{"compound": "Cs2AgIrCl6", "space_group": "Fm-3m, No. 225", "method": "SCAN0", "computed widest gap in the density of states around EF [eV]": 3.286, "computed highest occupied to lowest unoccupied eigenvalue gap [eV]": 3.286}
{"compound": "La2AuP2O", "space_group": "C2/m", "system": "(110) surface, 8.0 Å film", "method": "MS1", "remark": "doubtful: it includes the strain energy of another functional's geometry", "γ_surf [J/m2]": 1.03}